DFT results

We ran RPBE//rev-vdW-DF2 on the reaction (Cp)* → cyclo[CCHCHCHCH]* + H* on Ru(0001) and found that its activation barrier relative to the adsorbed reactant is 0.95 eV.